Compound; Space group; System; Functional; Calculated VBM–CBM gap [eV]
Cd5STe4; R3m; -0.8% uniaxial strain along [1-100]; MN12-SX; 1.01
InPd3C; Pm-3m, No. 221; -; HSE06; 0.00